First-principles data

With r2SCAN meta-GGA, we obtain for a (110) slab of Al₂AgTi [P4mm, No. 99] (4.2 Å thick film) a work function of 4.12 eV.

With r2SCAN meta-GGA, we obtain for a (112̄0) slab of AlHf₂C MAX phase [P6₃/mmc, No. 194] (6.5 Å thick film) a work function of 3.26 eV.

With r2SCAN meta-GGA, we obtain for a (110) slab of CuRh₃Sc₄ [P4/mmm, No. 123] (11.2 Å thick film) a work function of 3.90 eV.

Calculations on a (101) slab of Sn₄CuCo [P4/mmm, No. 123] (14.4 Å thick film) with DFT-LDA yield a work function of 4.46 eV.

With r2SCAN meta-GGA, we obtain for a (311) slab of L12 Co₃Ti (5.3 Å thick film) (remark: doubtful) a work function of 4.13 eV.

Calculations on an isolated sheet of VTe₃ [P2₁/m, No. 11] (1L nanosheet) with HSE06+D3(BJ) (remark: doubtful: this k-mesh is coarse for a metal) yield a work function of 4.77 eV.

With DFT (PBEsol), we obtain for a thin film exposing the (110) face of PtGdSi (with a thickness of about 7 Å) a work function of 3.86 eV.

Calculations on a thin film exposing the (110) face of InPtMg (with a thickness of about 11 Å) with r2SCAN meta-GGA yield a work function of 4.05 eV.

Calculations on a (100) slab of Zn₂Co₅Mn [I4/mmm, No. 139] (10.0 Å thick film) with DFT (PBEsol) yield a work function of 4.98 eV.

With DFT (PBEsol), we obtain for a (100) slab of VTaGe [P4/nmm, No. 129] (5.4 Å thick film) a work function of 4.48 eV.

Calculations on a (010) slab of Mo₂Ti₂CN [Imm2, No. 44] (8.4 Å thick film) with r2SCAN meta-GGA yield a work function of 3.80 eV.

With r2SCAN meta-GGA, we obtain for the (110) surface of Mg3ZrPt2 [Pmc21] (11.2 Å film) a work function of 3.90 eV.